First-principles data

Q: What does r2SCAN meta-GGA give for B₂MgN₂ (No. 166)?
A: The mass of the electrons' large polaron is 0.533 mₑ, the mass of the holes' large polaron is 0.551 mₑ, the Fröhlich coupling α of the electrons is 0.75, the binding of the electrons' large polaron is 79.9 meV, the Fröhlich coupling α of the holes is 0.90 and the binding of the holes' large polaron is 97.4 meV.